Simulation summary

| Formula | Space group | System | Method | Remark | Result |
|---|---|---|---|---|---|
| magnesium orthosilicate (Mg₂SiO₄) | I4₁/amd | niobium substituting for magnesium (NbMg), 1-in-8 replacement | PET-OMat-S (machine-learned potential) | - | substitution energy E_sub 4.3 eV |
| NiO₂F | C222₁ | (110) face, slab thickness = 7.9 Å | HSE06 | doubtful: the run may have ended in a false, metastable or unconverged electronic or spin state | vacuum work function 5.4 eV |
| Rb2Au2SeTe | Amm2 | (010) surface, 14.0 Å film | HSE06 | - | average nearest-neighbour interatomic distance 2.817 Å; distance between the top and bottom atomic planes of the slab 11.66 Å; minimum atomic pair distance r_min 2.440 Å |
| barium titanate (BaTiO₃) | Amm2 | indium substituting for titanium (InTi), 1-in-8 replacement | HSE06 | doubtful | net spin magnetisation per cell 1 μ_B |
| VZnCd2Ga3 | C2/m | - | PET-MAD-S 1.6 (machine-learned potential) | - | cell volume per atom 18 Å3/atom |
| Ni₃Se₄O₁₀Cl₂ | C2/m | - | PBEsol | not the ground state | highest spin moment of any atom 1.547 μ_B |
| ordered W₀.₅Mo₀.₅SSe | P2/m | two-dimensional (2D) nanosheet, number of layers: 1 | vdW-DF2 | doubtful: it includes the strain energy of another functional's geometry | heat of formation -0.5 eV/atom |
| WFe2Ni | P4/mmm | - | r2SCAN+rVV10 | - | density of states N(E) averaged over approximately E_F ± 0.4 eV 0.652 states/eV per atom; spin polarization near the Fermi level -8.39 %; highest spin moment of any atom 1.723 μ_B |
| YCoSn | Pnma | (100) face, slab thickness = 10.8 Å | PBEsol | - | density of states N(E) averaged over approximately E_F ± 0.2 eV 0.754 states/eV per atom |
| TiTaRu2 | Cmmm | Nb substituting for Ti (site 2 of 2), 1 in 6 | r2SCAN | - | cell parameter a 6.414 Å; unit cell dimension b 18.44 Å; unit-cell edge length c 3.077 Å; mean distance between the dopant and its 8 nearest neighbours 2.670 Å; volumetric strain based on volume per atom 0.761 % |
| MgZr2 | C2/m | (10-11) surface, 10.9 Å film | LDA | - | density of states N(E) averaged over approximately E_F ± 0.2 eV 1.019 states/eV per atom |
| GeSbTe₃ | - | two-dimensional (2D) nanosheet | r2SCAN+SOC | - | density of states N(E) averaged over approximately E_F ± 0.4 eV 0.471 states/eV per atom |
| RuIr | Pmma | (001) face, slab thickness = 4.7 Å | PBEsol+DMFT | - | largest persistent d-electron local moment in the paramagnet 0.159 μ_B; instantaneous d-shell moment (maximum over sites) 1.607 μ_B; mass enhancement m*/m 1.127 |
| SrMg7Al5 | Cm | neutral Al-on-Mg antisite (next to 4 Al, 9 Mg and 1 Sr), 26-atom cell, from the pure elements | HSE06 | doubtful: it includes the strain energy of another functional's geometry | defect formation enthalpy ΔH_f 0.1 eV |
| magnesium selenate (MgSeO₄) | I4̄ | sulfur substituting for selenium (SSe), 1-in-8 replacement | evGW0@PBEsol | - | calculated widest band gap in the vicinity of the Fermi level 8.463 eV; calculated electronic gap between occupied and empty levels 8.463 eV |
| V₃Mo₄ | I4/mmm | (100) face, slab thickness = 6.1 Å | LDA | - | vacuum work function 4.4 eV |
| TaRuCo | P63/mmc | (10-10) surface, 3.6 Å film | r2SCAN | - | surface energy σ 2.8 J/m^2 |
| Sc₅Sb₄S | I4/mmm | - | r2SCAN+D3(BJ)-ATM+SOC | - | calculated band gap 0.0 eV |
| stannite Cu₂CdSiTe₄ | - | (100) face, slab thickness = 9.1 Å | r2SCAN | doubtful: the cells may differ in a second way, such as a distortion that only some of them made, so their differences needn't come from the stated change | ionization potential 5.2 eV |
| Pd₇Au₃ | C2/m | (110) face, slab thickness = 7.6 Å | r2SCAN | - | average nearest-neighbour interatomic distance 2.730 Å; distance between the top and bottom atomic planes of the slab 6.619 Å; minimum atomic pair distance r_min 2.716 Å |
| barium iridate (BaIrO₃) | C2/c | lutetium substituting for barium (LuBa) (10-fold site), 1-in-6 replacement | HSE06 | doubtful: it includes the strain energy of another functional's geometry | substitution energy E_sub -1.6 eV |
| ZrTiSe4 | P2/m | Er substituting for Zr, 1 in 4 | r2SCAN+D3(BJ) | - | density of states N(E) averaged over approximately E_F ± 0.4 eV 0.210 states/eV per atom; spin polarization near the Fermi level 0.56 %; net spin magnetisation per cell 2.932 μ_B; highest spin moment of any atom 2.900 μ_B |
| LaNi₄Zn₂ | I4/mmm | - | LDA | - | density of states N(E) averaged over approximately E_F ± 0.4 eV 0.907 states/eV per atom |
| Sr₂Sb₂Te | I4/mmm | (101) face, slab thickness = 12.5 Å | SevenNet-l3i5 (machine-learned potential) | - | surface energy σ 0.2 J/m^2 |